First-principles data

Crystal, System, Functional, Remark, Result
Cl-terminated Ge(111), "reaction BH3(g) + Cl* → BH2* + HCl(g) (exchange with a surface group; the two bonds swap partners) at a surface Ge atom, 1.25 nm² surface cell", transition-state theory on HSE06-D3(BJ)//r2SCAN+rVV10, not checked against measurements, "log10 of the number of barrier crossings per second per free site from the gas at 1 Torr, 300 °C -13.2; log10 of the number of barrier crossings per second per free site from the gas at 1 Torr, 400 °C -10.9; log10 of the number of barrier crossings per second per free site from the gas at 1 Torr, 500 °C -9.2"
"bare α-quartz SiO2(0001), closed by siloxane bridges", "etch step (*O)2SiF2 + HCl(g) → (*O)SiClF2 + *OH (HCl breaking the Si-O back bond; once the site has reacted with 2 HF), 1.44 nm² cell", transition-state theory on rev-vdW-DF2//r2SCAN+rVV10, r2SCAN+rVV10 missed its lab check on barriers, decadic logarithm of the barrier-crossing frequency per vacant site in s⁻¹ from the gas at 1 Torr and 25 °C -12.9; decadic logarithm of the barrier-crossing frequency per vacant site in s⁻¹ from the gas at 1 Torr and 250 °C -6.5; decadic logarithm of the barrier-crossing frequency per vacant site in s⁻¹ from the gas at 1 Torr and 600 °C -2.9; log10 of the rate constant in s⁻¹ for reaction from the adsorbed state at 25 °C -6.9; log10 of the rate constant in s⁻¹ for reaction from the adsorbed state at 250 °C 0.8
"Si(100)-(2×1), with one Cl on each dimer atom", "etch step (*Si)2(*SiCl)SiCl + Cl(g) → (*Si)(*SiCl)SiCl2 + *Si• (Cl• breaking the Si-Si back bond; biaxially strained by +2%), 1.23 nm² cell", transition-state theory on RPBE//r2SCAN+rVV10, r2SCAN+rVV10 missed its lab check on barriers; a barrierless path may exist; semilocal DFT tends to lower or remove radicals' barriers; the saddle may be that of another motion; without the halogen atom's spin-orbit coupling, "common logarithm of the reaction frequency per free site in s⁻¹ at 25 °C, gas supplied at 1 Torr 2.5; common logarithm of the reaction frequency per free site in s⁻¹ at 250 °C, gas supplied at 1 Torr 3.1; common logarithm of the reaction frequency per free site in s⁻¹ at 600 °C, gas supplied at 1 Torr 3.5"